DFT results

Zn substituting for Al in Nb3Mo3PtAl (space group R3) (1 in 4) was studied in r²SCAN+SOC (remark: doubtful: it includes the strain energy of another functional's geometry), where its substitution energy equals 0.95 eV.
Within r²SCAN+SOC, a sodium dopant on a silver site (site 1 of 2) in Ag₃BiSe₄ (space group I4̄2m) (1 of 12 replaced) (remark: doubtful: it includes the strain energy of another functional's geometry) is found to have a substitution energy of -1.57 eV.
A selenium dopant on a bromine site in Cs₂LiIrBr₆ (space group P3̄m1) (1 of 18 replaced) was studied in HSE06, where its substitution energy equals 1.76 eV.
Within r2SCAN, a niobium dopant on a titanium site in Ti₂FeCoSb₂ (space group P4̄m2) (1 of 8 replaced) (remark: doubtful) is found to have a substitution energy of 0.32 eV.
Within PBEsol, an oxygen dopant on a sulfur site in Cu₃NbS₂Te₂ (space group Cmm2) (1 of 8 replaced) is found to have a substitution energy of -0.71 eV.
I substituting for Te in rock-salt SnTe (space group Fm-3m) (1 in 16) was studied in PBEsol (remark: doubtful), where its substitution energy equals 0.27 eV.
A sulfur dopant on an arsenic site in CuGa₃As₂Se₂ (space group P4̄m2) (1 of 8 replaced) was studied in r²SCAN+D3(BJ)+SOC (remark: doubtful: it includes the strain energy of another functional's geometry), where its substitution energy equals 0.41 eV.
A silicon dopant on a germanium site in Nb₄GeC₂Sb (space group P6̄m2) (1 of 4 replaced) was studied in PET-OMat-S (machine-learned potential), where its substitution energy equals 0.14 eV.
Within r²SCAN+rVV10, an oxygen dopant on a nitrogen site (site 2 of 3) in Ca₂MoN₃ (space group P1̄) (1 of 18 replaced) (remark: doubtful: it includes the strain energy of another functional's geometry) is found to have a substitution energy of -1.39 eV.
Within PBEsol, an arsenic dopant on a tellurium site in Ag₂SnSe₂Te (space group Cm) (1 of 6 replaced) is found to have a substitution energy of 0.49 eV.
Within r2SCAN, Cd substituting for Hg (2-fold site) in Hg2OCl (space group P-1) (1 in 16) is found to have a substitution energy of -1.16 eV.
A carbon dopant on a phosphorus site in YCo₂SiP (space group I4mm) (1 of 5 replaced) was studied in PBEsol, where its substitution energy equals 3.13 eV.